At the r2SCAN level, Ca<sub>6</sub>Si<sub>2</sub>NH [P2<sub>1</sub>/c, no. 14] shows a DOS effective mass m<sub>d</sub>* of the conduction band of 0.47 m0, a N<sub>c</sub> at 300 K of 8.1e+18 per cm³, an E<sub>CB2</sub> − E<sub>CB1</sub> of 0.00 eV, a hole effective mass m<sub>p</sub>* of 0.65 m0, a density of states effective mass of holes of 1.6 m0 and an effective density of states in the valence band at 300 K of 5.1e+19 per cm³. At the r2SCAN level, Mg<sub>2</sub>(SO<sub>3</sub>)(SO<sub>4</sub>) [P-1, no. 2] shows a DOS effective mass m<sub>d</sub>* of the conduction band of 1.9 m0, a N<sub>c</sub> at 300 K of 6.4e+19 per cm³, an E<sub>CB2</sub> − E<sub>CB1</sub> of 0.56 eV, a hole effective mass m<sub>p</sub>* of 10 m0, a density of states effective mass of holes of 10 m0 and an effective density of states in the valence band at 300 K of 8.4e+20 per cm³. At the r2SCAN level, potassium pentafluoroantimonate (K<sub>2</sub>SbF<sub>5</sub>) [P2<sub>1</sub>/c, no. 14] shows a DOS effective mass m<sub>d</sub>* of the conduction band of 2.5 m0, a N<sub>c</sub> at 300 K of 1e+20 per cm³, an E<sub>CB2</sub> − E<sub>CB1</sub> of 0.06 eV, a hole effective mass m<sub>p</sub>* of 8.5 m0, a density of states effective mass of holes of 10 m0 and an effective density of states in the valence band at 300 K of 8.4e+20 per cm³. At the r2SCAN+U level, BaCoO<sub>2</sub>Cl [Cmcm, no. 63] shows a DOS effective mass m<sub>d</sub>* of the conduction band of 4.8 m0, a N<sub>c</sub> at 300 K of 2.6e+20 per cm³, a CB1–CB2 separation within the CBM spin channel of 0.44 eV, a hole effective mass m<sub>p</sub>* of 5.9 m0, a density of states effective mass of holes of 9.6 m0 and an effective density of states in the valence band at 300 K of 7.5e+20 per cm³. At the r2SCAN+rVV10 level, KCeZnTe3 [Cmcm] shows a DOS effective mass m<sub>d</sub>* of the conduction band of 19 m0, a N<sub>c</sub> at 300 K of 2e+21 per cm³, a CB1–CB2 separation within the CBM spin channel of 0.00 eV, a density of states effective mass of holes of 29 m0, an effective density of states in the valence band at 300 K of 4e+21 per cm³ and an energy offset ΔE to the next same-spin valence band of 0.00 eV. At the r2SCAN level, α-potassium lutetium double tungstate shows a DOS effective mass m<sub>d</sub>* of the conduction band of 6.2 m0, a N<sub>c</sub> at 300 K of 3.8e+20 per cm³, an E<sub>CB2</sub> − E<sub>CB1</sub> of 0.14 eV, a hole effective mass m<sub>p</sub>* of 6.3 m0, a density of states effective mass of holes of 12 m0 and an effective density of states in the valence band at 300 K of 1.1e+21 per cm³. At the r2SCAN level, RbYP<sub>4</sub>O<sub>12</sub> [P2<sub>1</sub>/c, no. 14] shows a DOS effective mass m<sub>d</sub>* of the conduction band of 0.55 m0, a N<sub>c</sub> at 300 K of 1e+19 per cm³, an E<sub>CB2</sub> − E<sub>CB1</sub> of 0.54 eV, a hole effective mass m<sub>p</sub>* of 36 m0, a density of states effective mass of holes of 19 m0 and an effective density of states in the valence band at 300 K of 2.1e+21 per cm³. At the r2SCAN level, LiRa<sub>3</sub>IrO<sub>6</sub> [C2/c, no. 15] shows a DOS effective mass m<sub>d</sub>* of the conduction band of 7.4 m0, a N<sub>c</sub> at 300 K of 5e+20 per cm³, a CB1–CB2 separation within the CBM spin channel of 0.01 eV, a hole effective mass m<sub>p</sub>* of 18 m0, a density of states effective mass of holes of 10 m0 and an effective density of states in the valence band at 300 K of 8.2e+20 per cm³. According to r2SCAN+rVV10, CsTlIBr [R3m, no. 160] has a DOS effective mass m<sub>d</sub>* of the conduction band of 0.40 m0, a N<sub>c</sub> at 300 K of 6.3e+18 per cm³, an E<sub>CB2</sub> − E<sub>CB1</sub> of 1.34 eV, a hole effective mass m<sub>p</sub>* of 2.3 m0, a density of states effective mass of holes of 3.2 m0 and an effective density of states in the valence band at 300 K of 1.5e+20 per cm³. At the r2SCAN level, Fe2CrSe4 [Cm] shows a DOS effective mass m<sub>d</sub>* of the conduction band of 5.7 m0, a N<sub>c</sub> at 300 K of 3.4e+20 per cm³, a CB1–CB2 separation within the CBM spin channel of 0.09 eV, a hole effective mass m<sub>p</sub>* of 1.1 m0, a density of states effective mass of holes of 1.7 m0 and an effective density of states in the valence band at 300 K of 5.3e+19 per cm³. At the r2SCAN+U level, K<sub>2</sub>NiMo<sub>2</sub>O<sub>8</sub> [Cmce, no. 64] shows a DOS effective mass m<sub>d</sub>* of the conduction band of 9.0 m0, a N<sub>c</sub> at 300 K of 6.7e+20 per cm³, a CB1–CB2 separation within the CBM spin channel of 0.00 eV, a hole effective mass m<sub>p</sub>* of 31 m0, a density of states effective mass of holes of 12 m0 and an effective density of states in the valence band at 300 K of 1.1e+21 per cm³. According to r2SCAN+U, Gd3Fe4CmO12 [Pm] has a DOS effective mass m<sub>d</sub>* of the conduction band of 4.8 m0, a N<sub>c</sub> at 300 K of 2.6e+20 per cm³, a CB1–CB2 separation within the CBM spin channel of 0.01 eV, an energy of the opposite-spin conduction band minimum above the CBM of 0.01 eV, a hole effective mass m<sub>p</sub>* of 6.3 m0 and a density of states effective mass of holes of 5.0 m0.